rhombohedral Cs1 Lu1 S2 [R-3m, no. 166] by GW (G₀W₀@r²SCAN) -> computed least direct gap 4.45 eV, computed band gap with spin-orbit coupling 3.63 eV, computed least direct gap with spin-orbit coupling 4.40 eV
tetragonal Cu1 La1 O1 S1 [P4/nmm, no. 129], structure relaxed at the r²SCAN level by G₀W₀@HSE06 -> computed least direct gap 3.46 eV; vs experiment: band gap 3.1 eV (ZrCuSiAs type, direct)
monoclinic Ag1 Bi1 O2 [P21/m, no. 11] by GW (G₀W₀@r²SCAN) -> computed least direct gap 3.06 eV, computed band gap with spin-orbit coupling 2.34 eV, computed least direct gap with spin-orbit coupling 2.98 eV
cubic Cu3 Li1 S4 Ti1 [P-43m, no. 215], structure relaxed at the r²SCAN level by G₀W₀@r²SCAN, plus r²SCAN's shift by spin-orbit coupling -> computed least direct gap 3.06 eV
Sr2YbReO6 [Fm-3m] by hybrid DFT (HSE06) -> computed least direct gap 1.05 eV
enargite-type Cu3PS4, structure relaxed at the r²SCAN level by G₀W₀@r²SCAN, plus r²SCAN's shift by spin-orbit coupling -> computed least direct gap 2.22 eV
monoclinic Ga1 O8 V3 [Cm, no. 8] by GW (G₀W₀@r²SCAN) -> computed least direct gap 0.81 eV, computed band gap with spin-orbit coupling 0.73 eV
orthorhombic O21 Pb4 Se6 V2 [Fdd2, no. 43], structure relaxed at the r²SCAN level by G₀W₀@HSE06 -> computed least direct gap 4.47 eV